DFT results

Crystal & System & Functional & Remark & Packing density with the lowest energy per molecule among 3.63, 4.15 and 4.84 [molecules/nm²] \\
\hline
clean Al(111) single-crystal surface & ordered monolayer of the phosphonic acid C12H27O3P (R-PO(OH)2 → RPO3* + H2, R = dodecyl) & BEEF-vdW on rev-vdW-DF2 geometries & this kind of calculation missed its lab check; at one density or more, the molecules pull a cation off the surface, and may etch it & 4.84 \\